Calculations on Ba3(BO3)Br3 in P-1 with r2SCAN+rVV10 yield a mh* (12° from b*) of 23 mₑ.

Calculations on C4H2N2O2STl2 in P21/c with r2SCAN+rVV10 yield an effective mass of holes in the a direction of 1.8 mₑ, a hole effective mass perpendicular to the ab plane of 7.7 mₑ and a m*h,b of 9.5 mₑ.

Calculations on C14H12N2O3S in P-1 with r2SCAN+rVV10 yield an effective mass of holes at 3° to the a-axis of 2.0 mₑ and an effective mass of holes at 13° to the c-axis of 3.9 mₑ.

Calculations on stannite Cu2ZnSiTe4 in I-42m with r2SCAN+rVV10 yield a m* of holes parallel to the (001) plane of 0.41 mₑ and a mh* (∥ c) of 0.42 mₑ.

Calculations on C5H5N5O2 in P-1 with r2SCAN+rVV10 yield a mh* (6° from b) of 5.2 mₑ, a hole effective mass at 2° from the normal to the bc plane of 17 mₑ and an effective mass of holes at 6° to the c-axis of 32 mₑ.

With r²SCAN, we obtain for NaBi2SbO6 in R3 a m* of holes parallel to the (001) plane of 5.2 mₑ and a mh* (∥ c) of 16 mₑ.

With r²SCAN, we obtain for YSbF8 in P21/m an effective mass of holes in the a direction of 8.7 mₑ and a m*h,b of 18 mₑ.

Calculations on Ra2Sc2O5 in Pbam with r²SCAN yield a mh* (∥ c) of 2.4 mₑ, an effective mass of holes in the a direction of 4.3 mₑ and a m*h,b of 17 mₑ.

Calculations on Sr5Ca3Mn5Ti3O24 in P1 with r2SCAN+U yield an effective mass of holes in the a direction of 1.5 mₑ, a mh* (16° from b*) of 3.5 mₑ and an effective mass of holes at 16° to the c-axis of 3.8 mₑ.

With r²SCAN, we obtain for CdSbAsO6 in P-31c a m* of holes parallel to the (001) plane of 12 mₑ and a mh* (∥ c) of 3.6 mₑ.

With r²SCAN, we obtain for Al2O3 (alumina) in P2/c an effective mass of holes in the a direction of 1.7 mₑ and a m*h,b of 1.7 mₑ.

Calculations on Ni2CoV2O8 in Cmce with r2SCAN+U yield an effective mass of holes in the a direction of 2.5 mₑ and a mh* (∥ c) of 2.6 mₑ.

With r²SCAN, we obtain for RbKNa2O2 in P-3m1 a m* of holes parallel to the (001) plane of 4.8 mₑ and a mh* (∥ c) of 3.0 mₑ.

With r2SCAN+rVV10, we obtain for Rb2Tl2Se3 in C2/m an effective mass of holes at 28° to the ab-plane normal of 0.64 mₑ, a m*h,b of 1.0 mₑ and a hole effective mass along a direction 8° from [10−1] of 11 mₑ.

With r²SCAN, we obtain for LiAgTiF6 in P-31c a m* of holes parallel to the (001) plane of 11 mₑ and a mh* (∥ c) of 6.7 mₑ.

Calculations on Sr3Ag2Fe2O5Se2 in I4/mmm with r²SCAN yield a m* of holes parallel to the (001) plane of 0.61 mₑ.